First-principles data

Task: estimate the r2SCAN result for interstitial boron atom at the Frank partial dislocation bounding an extrinsic stacking fault in elemental silicon [Fd-3m] (Burgers vector 1/3⟨111⟩, line along ⟨110⟩, fault plane (111), core structure: 5/7 ring, with every atom fourfold, one defect per 15.4 Å of line) (remark: this method missed its lab check).
Answer: defect–dislocation binding energy at midgap E_F, q = -1 at the core and q = +1 in the bulk, positive for attraction 2.24 eV, dislocation binding energy of the defect with charge +1, positive if attractive 1.91 eV, dislocation binding energy of the defect with charge 0, positive if attractive 2.42 eV and dislocation binding energy of the defect with charge -1, positive if attractive 2.74 eV